Computed values

[DFT-r2SCAN] LiEu2(CN2)I3 in Fd-3m: N 2p electron count per atom (filled states) = 3.9, band center ε_2p − E_VBM of occupied N states = -5.64 eV, I 5p electron count per atom (filled states) = 5.4, band center ε_5p − E_VBM of occupied I states = -4.15 eV
[r²SCAN+rVV10] BiAuTe in P3m1: Bi 6s electron count per atom (filled states) = 1.9, occupied Bi 6s band center relative to the Fermi level = -11.14 eV, Bi 6p electron count per atom (filled states) = 3.0, occupied Bi 6p band center relative to the Fermi level = -3.45 eV, Au 5d electron count per atom (filled states) = 9.6, occupied Au 5d band center relative to the Fermi level = -5.00 eV
[r²SCAN+rVV10] lanthanum telluride La3Te5 in P63/mcm: La 5d electron count per atom (filled states) = 1.9, La 4f electron count per atom (filled states) = 0.2, occupied La 4f band center relative to the Fermi level = -2.10 eV, Te 5s electron count per atom (filled states) = 1.7, occupied Te 5s band center relative to the Fermi level = -11.25 eV, Te 5p electron count per atom (filled states) = 4.4
[r²SCAN+rVV10] Te2SO7 in Pmn21: Te 5s electron count per atom (filled states) = 1.5, band center ε_5s − E_VBM of occupied Te states = -8.39 eV, Te 5p electron count per atom (filled states) = 1.8, band center ε_5p − E_VBM of occupied Te states = -5.00 eV, S 3p electron count per atom (filled states) = 1.2, band center ε_3p − E_VBM of occupied S states = -6.12 eV
[DFT-r2SCAN] nickel copper antimonide NiCuSb4 in P21/c: Sb 5p electron count per atom (filled states) = 3.3, occupied Sb 5p band center relative to the Fermi level = -3.25 eV
[r²SCAN+rVV10] magnesium indium selenide Mg3In2Se6 in R3: In 5s electron count per atom (filled states) = 1.0, band center ε_5s − E_VBM of occupied In states = -5.97 eV, In 5p electron count per atom (filled states) = 1.6, Se 4p electron count per atom (filled states) = 5.0, band center ε_4p − E_VBM of occupied Se states = -2.00 eV
[r²SCAN+rVV10] intermetallic Rb2BaMgBi2 in Pmc21: Bi 6p electron count per atom (filled states) = 4.8, band center ε_6p − E_VBM of occupied Bi states = -1.08 eV
[r²SCAN+U] lead indium uranium bromide PbIn2UBr8 in P-1: U 6d electron count per atom (filled states) = 2.2, U 5f electron count per atom (filled states) = 2.8, band center ε_5f − E_VBM of occupied U states = -1.23 eV, Br 4p electron count per atom (filled states) = 5.3, band center ε_4p − E_VBM of occupied Br states = -2.38 eV
[r²SCAN+U] FeSb3(PO4)4 in Pm: P 3p electron count per atom (filled states) = 1.1, band center ε_3p − E_VBM of occupied P states = -6.37 eV, O 2p electron count per atom (filled states) = 5.0, band center ε_2p − E_VBM of occupied O states = -4.26 eV
[r²SCAN+rVV10] RbMnSb in P4/nmm: Sb 5p electron count per atom (filled states) = 4.6, band center ε_5p − E_VBM of occupied Sb states = -1.88 eV
[DFT-r2SCAN] intermetallic Nb5Rh4Pd in P4/mmm: Nb 4d electron count per atom (filled states) = 4.1, occupied Nb 4d band center relative to the Fermi level = -2.41 eV, Rh 4d electron count per atom (filled states) = 8.2, occupied Rh 4d band center relative to the Fermi level = -3.00 eV, Pd 4d electron count per atom (filled states) = 9.2, occupied Pd 4d band center relative to the Fermi level = -3.71 eV
[DFT-r2SCAN] titanium niobium germanide TiNbGe in P-62m: Ti 3d electron count per atom (filled states) = 2.9, occupied Ti 3d band center relative to the Fermi level = -2.07 eV, Nb 4d electron count per atom (filled states) = 4.4, occupied Nb 4d band center relative to the Fermi level = -2.30 eV, Ge 4s electron count per atom (filled states) = 1.3, occupied Ge 4s band center relative to the Fermi level = -9.69 eV